Simulation summary

compound & space group & case & functional & remark & result \\
\hline
a single Co adatom on Cu(111) with Ge in a quarter of its top layer & - & - & transition-state theory on PBEsol with r2SCAN+rVV10's prefactor & not checked against measurements; the added element's arrangement is assumed; the prefactor is assumed, and may be tenfold off & single-path rate of place exchange between adatom and surface atom at 25 °C 17000 s⁻¹; single-path rate of place exchange between adatom and surface atom at 100 °C 730000 s⁻¹; single-path rate of place exchange between adatom and surface atom at 250 °C 5.2e+07 s⁻¹; single-path rate of place exchange between adatom and surface atom at 400 °C 5.6e+08 s⁻¹ \\
bare (110)-oriented rutile GeO$_{2}$ surface & - & etch step *OH + *OH → *O + H2O(g) (H2O forming from OH and a neighbouring OH; once the site has reacted with 2 HF), A$_{cell}$ = 1.07 nm² & RPBE//r2SCAN+rVV10 & not checked against measurements; a better way to the gas may need less; sensitive to the slab's thickness; the initial surface may have a lower form & max(E$_{later}$ − E$_{earlier}$) over all pairs of states on the reaction pathway, desorption included 2.14 eV \\
a-InZnO (In:Zn = 1:3) & - & O atom (bonded to 1 In and 3 Zn; to 4 Zn without the defect; 3.83 Å from the defect) at an O vacancy holding one H (charge -1; as H on metal; the missing O was bonded to 3 In and 1 Zn; nearest metals Zn at 1.8 Å, In at 1.9 Å, Zn at 2.0 Å, In at 2.8 Å and In at 3.7 Å) & LAK on r2SCAN geometries & such values missed their lab check; a learned potential made the glass; it may ionize in a larger cell; metals trap two of the electrons, and in HSE06 such forms are almost never as stable as charge +1; includes a lasting rearrangement of the glass & oxygen-17 quadrupolar coupling C_Q 1.84 MHz \\
the aqueous cleavage of the Si-N bond of Si(NH2)2F-N(SiH3)2 (a cluster model of silicon nitride) by HO2⁻ (keeping its O-O bond) & - & 3 further explicit waters, etchant at 1 mol/L, associative path & LC-ωPBE-D3(BJ)/SMD//B3LYP-D4 & this method missed its lab check & ΔG(INT3, adduct) vs. separated reactants at 25 °C -34.5 kJ mol⁻¹; Gibbs free energy change at 25 °C from the separated reactants to transition state 4 (H-transfer step) -14.3 kJ mol⁻¹; G(INT4, adduct) − G(separated reactants) at 25 °C -11.1 kJ mol⁻¹; Gibbs energy of the fifth transition state relative to the separated reactants, Si-N breaks and H transfer, 25 °C 44.6 kJ mol⁻¹; Gibbs free energy of the product complex relative to the separated reactants at 25 °C -25.9 kJ mol⁻¹ \\
near-interfacial V_Si center in a Si$_{2}$N$_{2}$O-on-Si(001) stack & - & interface 1, 2.3 Å deep in Si, site with Si coordination number 4, μ$_{e}$ at the VBM of Si, Si as the atomic reservoir & HSE & one site in one model; includes a wider rearrangement of the stack; not converged with the cell's size; not checked against measurements & formation energy of the defect with charge q = +2 2.27 eV \\
amorphous SiO$_{2}$ with 4.1 OH/nm² & - & band of the bend of OH bonded to Si (the highest in wavenumber of 3 such; one mode per cell) at the reacting site before the step O-H* + O-Hf(OH)3* → (O)2Hf(OH)2* + H2O (earlier: HfCl4 binds at O-H and loses Cl as HCl, then H2O replaces the grafted group's Cl with OH, releasing HCl (three times)), 1.5 nm² per periodic cell & r2SCAN+rVV10 & not checked against measurements; one small patch, and a learned potential made the glass & IR intensity per cell from the dynamic dipole normal to the surface 0.7 km/mol \\
interstitial Ga near the a-Al$_{2}$O$_{3}$/a-InGaZn$_{4}$O$_{7}$ interface & - & 4.7 Å into the amorphous Al2O3 from interface 1, bonded to 5 O at charge +3, bonded to 1 Al + 2 O at charge +1 & TASK & one site in one model; shallow levels aren't counted & thermodynamically stable charge state with E$_{F}$ at the valence band maximum of amorphous InGaZn$_{4}$O$_{7}$ 3 e; thermodynamically stable charge state for E$_{F}$ at the a-InGaZn$_{4}$O$_{7}$ CBM 1 e \\
hexagonal Ru & P6$_{3}$/mmc, no. 194 & Cu-S complex formed by replacing two Ru atoms with one Cu and one S, 96 atoms in the defect-free supercell & PBEsol on rescaled r2SCAN geometries & not checked against measurements; only an order of magnitude, with no vibrational entropy & log10 of the equilibrium association constant K = [XY]/([X][Y]) in dilute solution at 100 °C (pair and free-solute concentrations per host atom) 5.6; log10 of the equilibrium association constant K = [XY]/([X][Y]) in dilute solution at 400 °C (pair and free-solute concentrations per host atom) 3.3 \\
vacant oxygen site near the boundary between the HfO$_{2}$ overlayer and gallium-terminated GaAs(001) & - & 0.1 Å into the GaAs from interface 1, the upper cation-terminated (001) face of GaAs against HfO2, total charge 0, reaction: the O vacancy + H2 → 2 H on its cations & r2SCAN+rVV10 & one path at one site in one model; the products have a lower arrangement; not checked against measurements & E$_{FS}$ relative to neutral site + H$_{2}$(g) 0.60 eV \\
a-InGaZnO (In:Ga:Zn = 2:1:3) & - & Zn atom (neighbours O at 1.92, 1.96 and 2.08 Å; nearest metal Zn at 2.64 Å; 1.59 Å from the defect) with the most spin in its sphere at an O vacancy with one H 3.5 Å away (charge 0; as H on metal; the missing O was bonded to 1 Ga and 3 Zn; the metals nearest to the vacant site are Zn at 1.6 Å, Zn at 2.0 Å, Zn at 2.0 Å, Zn at 2.2 Å and Zn at 3.2 Å) & r²SCAN & a learned potential made the glass; this form is never the stable one in HSE06 & atomic s spin population ρ$_{s}$ in the PAW sphere 0.067 electrons; p-orbital spin population in the atom's PAW sphere 0.061 electrons; spin-up minus spin-down d occupation in the atom's PAW sphere -0.003 electrons \\
amorphous CaMgSi2O6 & - & reaction Ca-O + H2 → Ca-H + H-O of one molecule with one Ca-O bond, at one 2.47 Å bond picked as typical, with the attacked Ca bonded to 5 O, and the leaving O to 1 Si, 2 Mg and 1 Ca at angles of 92°, 97° and 117° to the bond & r2SCAN+rVV10 & a learned potential made the glass; includes a lasting rearrangement of the glass & ZPVE contribution to the reactant-complex energy (w.r.t. the infinitely separated molecule and glass) 0.13 eV \\
wurtzite GaN & P63mc & Fe on Ga's site next to Li on Ga's site, charge -2, Cs symmetry, atom: the defect's Li, with 4 N as neighbours & r²SCAN & - & largest principal self-force constant with all other atoms frozen 5.97 eV/Å²; middle eigenvalue of the on-site force-constant matrix with all other atoms held fixed 5.59 eV/Å²; lowest eigenvalue of the single-atom Hessian (all other atoms frozen) 5.21 eV/Å² \\
gas-phase proton-transfer reaction Mo(NH$_{2}$)$_{3}$Cl + NH$_{3}$ → Mo(NH$_{2}$)$_{4}$ + HCl & - & - & PW6B95-D3(BJ)//ωB97X-D3(BJ) & the same calculation in ωB97M-V missed its lab check on transition metals' reaction enthalpies & molar reaction enthalpy Δ$_{r}$H at T = 298 K 85.9 kJ mol⁻¹ \\
Si(OSiH$_{3}$)(SiH$_{3}$)$_{2}$-H cluster (model of silicon's native oxide) with its Si-H bond oxidized by ClO⁻ in water & - & 3 additional explicit water molecules, 1 M etchant, stepwise oxidation & ωB97M-V/SMD//B3LYP-D4 & this method missed its lab check; no saddle was found, so a constrained structure stands in for it; in ωB97M-V/SMD it lies below a neighboring minimum, so is no barrier from that side & G$_{rel}$ of the 1st TS (forming Si–O bond, 25 °C, zero at separated reactants) 22.7 kJ mol⁻¹ \\
Pd2Si & P-62m & Ir migration by the vacancy mechanism, on Pd's site, paired with a vacancy of Pd & r²SCAN & - & Bader charge of Ir in the lowest-energy configuration -1.57 e; μ(Ir) in the lowest-energy state 0 μB; defect-induced volume change upon relaxation, lowest-energy state -6.0 Å^3; shortest Ir-Si distance in the lowest-energy state 2.33 angstrom; shortest Ir-Pd distance in the lowest-energy state 2.88 angstrom \\
a single Mg adatom on Pt(100) & - & - & transition-state theory on r2SCAN+rVV10 & this method missed its lab check on barriers; the prefactor is assumed, and may be tenfold off & single-path rate of place exchange between adatom and surface atom at 25 °C 3.5e-05 s⁻¹; single-path rate of place exchange between adatom and surface atom at 100 °C 0.10 s⁻¹; single-path rate of place exchange between adatom and surface atom at 250 °C 870 s⁻¹; single-path rate of place exchange between adatom and surface atom at 400 °C 130000 s⁻¹ \\